First-principles data

[one-shot HSE06 on r2SCAN+rVV10 orbitals and geometries] unsupported 8-cation-layer ZrO2 (112) slab cleaved from the tetragonal P42/nmc phase, indexed with a = 3.6 Å, b = 3.6 Å, c = 5.2 Å, coverage of 1 H2O per 37 Å² on each surface (remark: not checked against measurements; it may have no barrier to the lower form; sensitive to the arrangement of H; only metastable; the k-mesh can miss a band edge): mean electron affinity χ of the two faces, referenced to the bulk conduction band minimum = 2.59 eV
[one-shot HSE06 on r2SCAN+rVV10 orbitals and geometries] a free-standing (010) film of 6 cation layers cut from polar orthorhombic (Pca21) HfO2, polar axis c, with 2 HF taken up on each face per 26 Å² cell (remark: not checked against measurements; sensitive to the arrangement of H; the k-mesh can miss a band edge): mean electron affinity χ of the two faces, referenced to the bulk conduction band minimum = 2.37 eV
[r2SCAN+rVV10] freestanding Hf0.5Zr0.5O2 membrane with (111) faces and 8 cation layers, derived from the monoclinic P21/c polymorph, alternating Hf/Zr atomic layers, clean surfaces (remark: not checked against measurements; the k-mesh can miss a band edge): mean electron affinity χ of the two faces, referenced to the bulk conduction band minimum = 3.04 eV
[one-shot HSE06 on r2SCAN+rVV10 orbitals and geometries] a free-standing (100) film of 8 cation layers cut from anatase (I41/amd) TiO2, 2×1 cell, with 10 H2O taken up on each face per 72 Å² cell (remark: not checked against measurements; some molecules are loosely bound and turn easily; sensitive to the arrangement of H; one-shot gaps come out too wide in this compound; the k-mesh can miss a band edge): mean electron affinity χ of the two faces, referenced to the bulk conduction band minimum = 3.02 eV